Computed values

Formula & Space group & Case & Theory & Remark & Result \\
\hline
In$_{2}$O$_{3}$ (Ia-3) doped with selenium to 9.5×10²⁰ cm⁻³ (2.08% of the oxygen sites) & - & periodic neutral impurities, r2SCAN lattice of the undoped host, spin-orbit coupling neglected & HSE06 on r2SCAN geometries & not checked against measurements & root-mean-square matrix element for electron scattering by dopants, multiplied by the cell volume, at wavevector transfer 0.62 Å⁻¹ and 1.21 eV from the band edge 20 eV Å³ \\
interstitial O atom in the vicinity of the a-HfO$_{2}$/a-SiO$_{2}$ interface & - & 6.0 Å from interface 1 in a-HfO$_{2}$, bonded to 2 O for q = +2 and to 3 Hf for q = -2 & HSE06 hybrid DFT & one site in one model; this method missed its lab check & isotropic O-17 hyperfine coupling constant of the atom with the largest spin density, charge state +1 -51.6 MHz \\
amorphous Si3N4 with 4.3 F and 4.3 NH per nm² & - & etch step ClF3(g) → ClF2 (on a further N) + F (on the site's own Si), with none of the surface's bonds parted (the first reaction of ClF3 near the Si-N back bond of (*N)SiF3; once the site has reacted with 2 HF), at a site with one Si that starts bonded to F at 1.57, F at 1.58, F at 1.58 and N at 1.67 Å, 1.16 nm² cell & HSE06-D3(BJ)//r2SCAN+rVV10 & one patch of a glass that a learned potential made; one site of one small amorphous model; the surface is metastable, as it has a lower form & calculated E$_{gap}$ (thin slab, incl. surface states, before reaction) 5.07 eV; position of the slab's highest filled level prior to reaction, with the vacuum level set to zero -6.88 eV; slab LUMO energy vs. vacuum before the reaction step -1.81 eV; calculated thin-slab bandgap (transition state, surface states included) 3.53 eV \\
monoclinic HfO$_{2}$ & P2$_{1}$/c & Ba$_\text{Hf}$–V$_\text{O}$ pair, q = 0, 3-fold coordinated O site, host O–Hf bond lengths 2.04–2.14 Å & r2SCAN meta-GGA & - & Bader charge of one O atom 3.7 Å from the defect center -1.30 e; Bader charge of one O atom 3.8 Å from the defect center -1.36 e; Bader charge of one O atom 4.8 Å from the defect center -1.33 e \\
solution-phase reaction H$_{2}$O + Cd(OH)(SeH)(H$_{2}$O)$_{2}$ → Cd(OH)$_{2}$(H$_{2}$O)$_{2}$ + SeH$_{2}$ (solvent: water) & - & non-ionized species at 1 mol·L⁻¹ in pure water, solvent not modeled explicitly & LC-ωPBE-D3(BJ)/SMD//B3LYP-D4 & checked against only a few measurements & reaction free energy at 25 °C 86.3 kJ mol⁻¹ \\
complexation equilibrium [Pb(C$_{2}$H$_{4}$NO$_{2}$)(H$_{2}$O)$_{3}$]⁺ + C$_{2}$H$_{4}$NO$_{2}$⁻ ⇄ [Pb(C$_{2}$H$_{4}$NO$_{2}$)$_{2}$] + 3 H$_{2}$O in water & - & ligand, in any protonation state: glycinate & ωB97M-V/C-PCM//B3LYP-D4 with no outer waters & the same calculation in ωB97M-V/SMD missed its lab check & log₁₀ K$_{bind}$ (25 °C) 12.8 \\
gas-phase conversion of SiH$_{2}$I$_{2}$ to SiH$_{2}$IOC(CH$_{3}$)(O) via protonolysis by CH$_{3}$C(O)OH with release of HI & - & - & transition-state theory with Eckart tunneling on PBE0-D3(BJ)//ωB97X-D3(BJ) & the same calculation in ωB97M-V missed its lab check on rates & common logarithm of the high-pressure limiting rate coefficient in cm³ molecule⁻¹ s⁻¹ at 100 °C -21.2; common logarithm of the high-pressure limiting rate coefficient in cm³ molecule⁻¹ s⁻¹ at 200 °C -19.9; common logarithm of the high-pressure limiting rate coefficient in cm³ molecule⁻¹ s⁻¹ at 300 °C -19.1; common logarithm of the high-pressure limiting rate coefficient in cm³ molecule⁻¹ s⁻¹ at 400 °C -18.4 \\
amorphous Al2O3 with 7.2 OH per nm² & - & etch step *Al + *OH + HI(g) → *Al-I + H2O(g) (HI turning OH into H2O), 1.11 nm² cell & r2SCAN+rVV10 & not checked against measurements; a better way to the gas may need less; one patch of a glass that a learned potential made; other bonds change too; the surface is metastable, as it has a lower form & E$_{des}$ of the gaseous product 0.66 eV \\
hydroxylated α-cristobalite SiO$_{2}$(101) (single silanols, 4.9 OH/nm²) & - & reaction Zn-O-H* + GaMe3 → Zn-O-GaMe2* + CH4 (next cycle's ligand exchange; following O-H* + ZnMe2 → O-ZnMe* + CH4 and then O-ZnMe* + H2O → O-Zn(OH)* + CH4; the grafted Zn is bonded to one O and one OH of the surface), simulation box cross-sectional area: 1.63 nm2 & transition-state theory on r2SCAN+rVV10 & this method missed its lab check on barriers; a higher saddle may lie on the way; a lower path may exist & common logarithm of the reaction rate in s⁻¹ per open site under 1 Torr of reactant gas at 200 °C 0.7; common logarithm of the reaction rate in s⁻¹ per open site under 1 Torr of reactant gas at 300 °C 0.7; common logarithm of the reaction rate in s⁻¹ per open site under 1 Torr of reactant gas at 400 °C 0.6; log10 of the rate constant (s⁻¹) for reaction from the adsorbed state at 100 °C -1.3; log10 of the rate constant (s⁻¹) for reaction from the adsorbed state at 200 °C 1.6; log10 of the rate constant (s⁻¹) for reaction from the adsorbed state at 300 °C 3.4 \\
amorphous In-Ga-Zn oxide (In:Ga:Zn = 1:4:1) & - & Ga atom (neighbours O at 1.86, 1.86, 1.86 and 1.87 Å; nearest metal Ga at 2.86 Å; 2.34 Å from the defect) at an O vacancy (charge +2; the missing O was bonded to 1 In and 3 Ga; nearest metals Ga at 2.1 Å, Ga at 2.2 Å, Ga at 2.3 Å, In at 2.5 Å and Ga at 3.1 Å) & r2SCAN meta-GGA & such values missed their lab check; a learned potential made the glass; includes a lasting rearrangement of the glass & nuclear quadrupole coupling constant C_Q of ⁷¹Ga 16.4 MHz; EFG asymmetry parameter η 0.25 \\
amorphous Ga$_{2}$O$_{3}$ & - & O atom (neighbours Ga at 1.77 Å (which has 4 O), Ga at 1.83 Å (4 O), Ga at 2.19 Å (6 O); 3.29 Å from the defect) at an O vacancy holding one H (charge +1; as H on metal; the missing O was bonded to 3 Ga; nearest metals Ga at 1.7 Å, Ga at 1.9 Å, Ga at 2.8 Å, Ga at 2.9 Å and Ga at 3.2 Å) & HSE06 ΔSCF on r2SCAN geometries & not checked against measurements; a learned potential made the glass; without the cell's charged background, about 0.2 eV higher per unit of positive charge & ΔBE(O 1s) relative to the O mean in the defect-free film 0.19 eV \\
elementary step SiH$_{3}$CH$_{3}$* → SiH$_{2}$CH$_{3}$* + H* on tetragonal MoSi$_{2}$(112) (Si termination) with C$_{6}$H$_{6}$ pre-adsorbed at 1.8 per nm² & - & slab area 1.65 × 10⁻¹⁴ cm² per cell & rev-vdW-DF2 & this method missed its lab check on clean surfaces' barriers; any barrier to entering the layer is left out & E$_{TS}$ relative to the gas-phase reactant 0.14 eV \\
HCO on Rh(100) & - & - & optB88-vdW//rev-vdW-DF2 & the same calculation in rev-vdW-DF2 missed its lab check & formation energy w.r.t. CH$_{4}$(g) + H$_{2}$O(g) + H$_{2}$(g) 0.74 eV \\
RhAl & Pm-3m & Pt$_\text{Al}$ center, element-rich limits at μ$_{i}$ = μ$_{i}$(pure element) or where a vacancy formation energy reaches zero, other compounds neglected & PBEsol on r2SCAN geometries & not checked against measurements & defect formation energy of dissolved Pt, Rh-rich chemical potentials, bulk Pt reference 0.04 eV; defect formation energy of dissolved Pt, Al-rich chemical potentials, bulk Pt reference 1.98 eV \\
W(NtBu)2(NMe2)2 adsorbed on a free monolayer of WSe2 & - & coverage 0.66 per nm², intact & rev-vdW-DF2//r2SCAN+rVV10 & not checked against measurements & adsorption energy, negative when adsorption is favourable -0.75 eV \\
aqueous conversion of [Cd(C2H8N2)(OH)(H2O)2]⁺ (distorted trigonal bipyramidal, singlet, ligand bound by 2 amine N) to [Cd(C2H8N2)(OH)]⁺ (trigonal planar, singlet, ligand bound by 2 amine N) & - & balanced by liquid water; ligand, in any protonation state: ethylenediamine & PBE0-D3(BJ)/SMD//B3LYP-D4 with no outer waters & not checked against measurements & ΔG⦵ at 25 °C 5.8 kJ mol⁻¹ \\